DFT results

We ran r2SCAN+rVV10 on amorphous zirconium lanthanum barium germanium oxide (La/(Zr+La+Ba+Ge) = 0.38, Ba/(Zr+La+Ba+Ge) = 0.15, Ge/(Zr+La+Ba+Ge) = 0.07) (remark: a learned potential made the glass) and found that its mean Born effective charge of barium is 2.80 e, its mean Born effective charge of germanium is 3.33 e, its mean Born effective charge of lanthanum is 4.11 e, its mean Born effective charge of oxygen is -2.48 e and its mean Born effective charge of zirconium is 4.82 e. When amorphous Ge-Se-S (30 at.% Se and 28 at.% S, balance Ge) is calculated with r2SCAN+rVV10 (remark: a learned potential made the glass), the mean Born effective charge of germanium is 2.35 e, the mean Born effective charge of sulfur is -1.83 e and the mean Born effective charge of selenium is -1.57 e. We ran r2SCAN+rVV10 on amorphous zinc hafnium zirconium indium oxide (Hf/(Zn+Hf+Zr+In) = 0.24, Zr/(Zn+Hf+Zr+In) = 0.11, In/(Zn+Hf+Zr+In) = 0.09) (remark: a learned potential made the glass) and found that its mean Born effective charge of hafnium is 4.83 e, its mean Born effective charge of indium is 3.26 e, its mean Born effective charge of oxygen is -2.30 e, its mean Born effective charge of zinc is 2.15 e and its mean Born effective charge of zirconium is 4.95 e. When amorphous zirconium aluminum oxide (Al/(Zr+Al) = 0.34) is calculated with r2SCAN+rVV10 (remark: a learned potential made the glass), the mean Born effective charge of aluminum is 3.02 e, the mean Born effective charge of oxygen is -2.37 e and the mean Born effective charge of zirconium is 5.00 e. We ran r2SCAN+rVV10 on amorphous hafnium niobium scandium zirconium oxide (Nb/(Hf+Nb+Sc+Zr) = 0.23, Sc/(Hf+Nb+Sc+Zr) = 0.1, Zr/(Hf+Nb+Sc+Zr) = 0.05) (remark: a learned potential made the glass) and found that its mean Born effective charge of hafnium is 5.10 e, its mean Born effective charge of niobium is 5.82 e, its mean Born effective charge of oxygen is -2.50 e, its mean Born effective charge of scandium is 3.98 e and its mean Born effective charge of zirconium is 5.23 e. When amorphous Te-As-Ge-In (10 at.% As, 9 at.% Ge and 8 at.% In, balance Te) is calculated with r2SCAN+rVV10 (remark: a learned potential made the glass), the mean Born effective charge of arsenic is 1.25 e, the mean Born effective charge of germanium is 2.01 e, the mean Born effective charge of indium is 2.89 e and the mean Born effective charge of tellurium is -0.74 e. When amorphous boron aluminum germanium silicon oxide (Al/(B+Al+Ge+Si) = 0.24, Ge/(B+Al+Ge+Si) = 0.12, Si/(B+Al+Ge+Si) = 0.09) is calculated with r2SCAN+rVV10 (remark: a learned potential made the glass; the cells have voids), the mean Born effective charge of aluminum is 2.75 e, the mean Born effective charge of boron is 2.19 e, the mean Born effective charge of germanium is 3.20 e, the mean Born effective charge of oxygen is -1.57 e and the mean Born effective charge of silicon is 3.25 e. When amorphous ITZO (In:Zn:Sn = 61:30:9) is calculated with r2SCAN+rVV10 (remark: a learned potential made the glass), the mean Born effective charge of indium is 3.26 e, the mean Born effective charge of oxygen is -2.14 e, the mean Born effective charge of tin is 3.99 e and the mean Born effective charge of zinc is 2.18 e. We ran r2SCAN+rVV10 on amorphous Al95Si5 oxynitride with 23% N (remark: a learned potential made the glass) and found that its mean Born effective charge of aluminum is 2.71 e, its mean Born effective charge of nitrogen is -2.20 e, its mean Born effective charge of oxygen is -1.93 e and its mean Born effective charge of silicon is 3.05 e. We ran r2SCAN+rVV10 on amorphous tantalum aluminum zirconium oxide (Al/(Ta+Al+Zr) = 0.27, Zr/(Ta+Al+Zr) = 0.08) (remark: a learned potential made the glass) and found that its mean Born effective charge of aluminum is 3.17 e, its mean Born effective charge of oxygen is -2.27 e, its mean Born effective charge of tantalum is 5.67 e and its mean Born effective charge of zirconium is 5.33 e. When amorphous IGZO (In:Ga:Zn = 40:32:28) is calculated with r2SCAN+rVV10 (remark: a learned potential made the glass), the mean Born effective charge of gallium is 2.92 e, the mean Born effective charge of indium is 3.24 e, the mean Born effective charge of oxygen is -2.09 e and the mean Born effective charge of zinc is 2.16 e. When amorphous BYSiAlON (13.3 at.% B, 11.7 at.% Y, 7.4 at.% Si, 6.7 at.% Al, 57.8 at.% O and 3 at.% N) is calculated with r2SCAN+rVV10 (remark: a learned potential made the glass), the mean Born effective charge of aluminum is 2.83 e, the mean Born effective charge of boron is 2.20 e, the mean Born effective charge of nitrogen is -2.09 e, the mean Born effective charge of oxygen is -1.87 e, the mean Born effective charge of silicon is 3.18 e and the mean Born effective charge of yttrium is 3.68 e. When amorphous Ge36S50Te14 is calculated with r2SCAN+rVV10 (remark: a learned potential made the glass), the mean Born effective charge of germanium is 2.38 e, the mean Born effective charge of sulfur is -1.56 e and the mean Born effective charge of tellurium is -0.54 e. When amorphous Se-Ge-S-Te (21 at.% Ge, 20 at.% S and 12 at.% Te, balance Se) is calculated with r2SCAN+rVV10 (remark: a learned potential made the glass), the mean Born effective charge of germanium is 2.54 e, the mean Born effective charge of sulfur is -1.33 e, the mean Born effective charge of selenium is -0.75 e and the mean Born effective charge of tellurium is 0.76 e. When amorphous AlSiYON (15.6 at.% Al, 11.7 at.% Si, 11.7 at.% Y, 53.6 at.% O and 7.3 at.% N) is calculated with r2SCAN+rVV10 (remark: a learned potential made the glass), the mean Born effective charge of aluminum is 2.71 e, the mean Born effective charge of nitrogen is -2.26 e, the mean Born effective charge of oxygen is -1.97 e, the mean Born effective charge of silicon is 3.14 e and the mean Born effective charge of yttrium is 3.64 e. We ran r2SCAN+rVV10 on amorphous In78Ga17Sn5 oxide (remark: a learned potential made the glass) and found that its mean Born effective charge of gallium is 3.00 e, its mean Born effective charge of indium is 3.26 e, its mean Born effective charge of oxygen is -2.14 e and its mean Born effective charge of tin is 4.01 e.